Formula	Space group	System	Theory	Remark	Result	lab value
ZrIrAl2	Cmcm	-	r2SCAN meta-GGA	-	DOS within ~0.4 eV of E_F 0.473 states/eV per atom	-
Ba2Ir3O8	C2/m	nitrogen atom occupying an oxygen lattice site (site 2 of 3), 1 in every 16 substituted	DFT (PBEsol)	doubtful: the average over energy may be far from the value at the Fermi level itself, and can even change the other way	DOS within ~0.4 eV of E_F 0.442 states/eV per atom	-
Hf5Co2Au	I4/mcm	neutral antisite hafnium on the cobalt sublattice, 32-atom supercell	DFT (PBEsol)	-	DOS within ~0.4 eV of E_F 0.953 states/eV per atom	-
W2V2S5Se3	P3m1	-	r2SCAN+D3(BJ)	-	DOS within ~0.4 eV of E_F 0.168 states/eV per atom; degree of spin polarisation around E_F -43.15 %; maximum site-projected spin moment 0.974 μB	-
Ru8PbB9	R3m	widely separated impurity pair	DFT (PBEsol)	-	DOS within ~0.4 eV of E_F 0.314 states/eV per atom	-
IrPt	P4/nmm	copper atom occupying an iridium lattice site, 1 in every 16 substituted	DFT (PBEsol)	doubtful: the average over energy may be far from the value at the Fermi level itself, and can even change the other way	DOS within ~0.4 eV of E_F 1.107 states/eV per atom	-
ScTaCr4	F-43m	zirconium atom occupying a scandium lattice site, 1 in every 4 substituted	DFT (PBEsol)	-	DOS within ~0.4 eV of E_F 0.654 states/eV per atom	-
Ca2Pd6As3	P31m	Sc substituting for Ca, 1 in 6	r2SCAN+SOC	-	DOS within ~0.4 eV of E_F 0.338 states/eV per atom	-
Mo2AlC	R3m	niobium atom occupying a molybdenum lattice site (site 2 of 2), 1 in every 14 substituted	r2SCAN meta-GGA	-	DOS within ~0.4 eV of E_F 0.544 states/eV per atom	-
D019 Fe3Ga	P6_3/mmc	palladium atom occupying an iron lattice site, 1 in every 18 substituted	HSE06 hybrid DFT	-	DOS within ~0.4 eV of E_F 0.359 states/eV per atom; degree of spin polarisation around E_F -37.62 %; total spin moment m_s of the cell 47.32 μB; maximum site-projected spin moment 3.051 μB	-
D03 Fe3Si	-	-	DFT (PBEsol)	-	DOS within ~0.4 eV of E_F 0.922 states/eV per atom; degree of spin polarisation around E_F 19.31 %; maximum site-projected spin moment 2.484 μB	ordered moment 2.23 μB (DO3, for Fe, D site, 8 nearest Fe neighbours, neutron diffraction)
La2AsBi	R-3m	sulfur atom occupying a bismuth lattice site, 1 in every 7 substituted	HSE06 hybrid DFT	doubtful: the average over energy may be far from the value at the Fermi level itself, and can even change the other way	DOS within ~0.4 eV of E_F 0.139 states/eV per atom	-
AgAl7	P4/mmm	neutral aluminum vacancy (site 1 of 4), 32-atom supercell	r2SCAN meta-GGA	-	DOS within ~0.4 eV of E_F 0.363 states/eV per atom	-
SrCa6Mg2	P4/mmm	-	HSE06 hybrid DFT	-	DOS within ~0.4 eV of E_F 0.856 states/eV per atom	-
Zr3Ta2AlC2	P3m1	zinc atom occupying an aluminum lattice site, 1 in every 4 substituted	HSE06 hybrid DFT	-	DOS within ~0.4 eV of E_F 0.502 states/eV per atom	-
Sr2Ti2O5	P4/mmm	-	HISS+SOC	-	DOS within ~0.4 eV of E_F 0.155 states/eV per atom	-
Pd4AgO8	C2/m	-	r2SCAN meta-GGA	-	DOS within ~0.4 eV of E_F 0.529 states/eV per atom	-
mitrofanovite Pt3Te4	-	boron atom occupying a tellurium lattice site (site 2 of 2), 1 in every 16 substituted	r2SCAN+D3(BJ)	-	DOS within ~0.4 eV of E_F 0.331 states/eV per atom	-
Cs2TaBr2I4	C2/m	barium atom occupying a cesium lattice site, 1 in every 8 substituted	HSE06 hybrid DFT	-	DOS within ~0.4 eV of E_F 0.317 states/eV per atom	-
Y2IrSi2	C2/m	germanium atom occupying a silicon lattice site (next to 1 Ir, 1 Si and 7 Y), 1 in every 12 substituted	vdW-DF	doubtful: the average over energy may be far from the value at the Fermi level itself, and can even change the other way	DOS within ~0.4 eV of E_F 0.593 states/eV per atom	-
Ti4CP2N	P-3m1	As substituting for P, 1 in 8	HSE12s	-	DOS within ~0.4 eV of E_F 0.327 states/eV per atom	-
TiMo2Al8	Cm	chromium atom occupying a molybdenum lattice site (next to 12 Al), 1 in every 10 substituted	r2SCAN meta-GGA	-	DOS within ~0.4 eV of E_F 0.421 states/eV per atom	-
ZrRh2Cu	Fm-3m	neutral Cu vacancy, 32-atom cell	SOGGA	-	DOS within ~0.4 eV of E_F 0.684 states/eV per atom	-
Zr5Al2Sn	Fmmm	neutral antisite tin on the zirconium sublattice (14-fold site), 32-atom supercell	r2SCAN-L	-	DOS within ~0.4 eV of E_F 1.019 states/eV per atom	-
HfZr7N8	P-6m2	S substituting for N (site 1 of 4), 12.5% S	r2SCAN+rVV10	-	DOS within ~0.4 eV of E_F 0.300 states/eV per atom	-
güggenite (MgCu2O3)	-	nitrogen atom occupying an oxygen lattice site (5-fold site), 16.7% N doping	DFT (PBEsol)	-	DOS within ~0.4 eV of E_F 0.356 states/eV per atom	-
Mg2Pd3Si	R-3m	-	HSE06 hybrid DFT	-	DOS within ~0.4 eV of E_F 0.189 states/eV per atom	-
Pd9AgBi2	P4/mmm	zinc atom occupying a palladium lattice site (site 2 of 4), 1 in every 18 substituted	r2SCAN meta-GGA	-	DOS within ~0.4 eV of E_F 0.498 states/eV per atom	-
SnGe	Cm	neutral antisite germanium on the tin sublattice (next to 3 Ge and 1 Sn), 36-atom supercell	DFT-LDA	-	DOS within ~0.4 eV of E_F 0.082 states/eV per atom	-
MgCr5Se8	I-4m2	molybdenum atom occupying a chromium lattice site (4-fold site), 1 in every 10 substituted	DFT-LDA	doubtful: the average over energy may be far from the value at the Fermi level itself, and can even change the other way	DOS within ~0.4 eV of E_F 0.383 states/eV per atom; degree of spin polarisation around E_F 57.37 %	-
MnNb2S4Se2	P3m1	hafnium atom occupying a niobium lattice site (site 2 of 2), 1 in every 8 substituted	rVV10	not the ground state	DOS within ~0.4 eV of E_F 0.593 states/eV per atom; degree of spin polarisation around E_F -8.77 %; total spin moment m_s of the cell 14.24 μB; maximum site-projected spin moment 2.780 μB	-
Sc4Pt2PdAg	R-3m	-	DFT (PBEsol)	-	DOS within ~0.4 eV of E_F 0.710 states/eV per atom	-